Q: What does PBEsol give for a thin film exposing the (110) face of MgZnO₂ (film thickness ~8 Å, {100}-oriented with respect to the parent cubic axes)?
A: The EA is 3.29 eV.

Q: What does rev-vdW-DF2 give for an ultrathin sheet of monoclinic ScSb₃Se₂Te₄ (Pm, #6) (layer count 1) (remark: doubtful)?
A: The EA is 4.74 eV.

Q: What does PBE give for the (11-20) surface of wurtzite InN (P63mc) (7.1 Å film)?
A: The EA is 4.61 eV.
Experimentally, InN (P63mc) has an electron affinity of 5.8 eV (approximate value).

Task: estimate the PBE result for the (1 0 0) face of orthorhombic Sr₂Ca₂SiGe (Pmn2₁, #31) (film 7.4 angstroms in thickness).
Answer: EA 2.05 eV

Q: What does HSE06 give for the (1 1 0) face of tetragonal Ca₂ZnN₂ (I4/mmm, #139) (film 10.0 angstroms in thickness)?
A: The EA is 2.27 eV.

Task: estimate the LDA result for the (112̄0) face of β-CuCl (film 5.6 angstroms in thickness).
Answer: EA 3.58 eV

Task: estimate the PBEsol result for the (0 0 1) face of cubic Na₃SbS₄ (I4̄3m, #217) (film 10.7 angstroms in thickness).
Answer: EA 4.18 eV

Q: What does AM05 give for an ultrathin sheet of HfSSe?
A: The EA is 5.12 eV.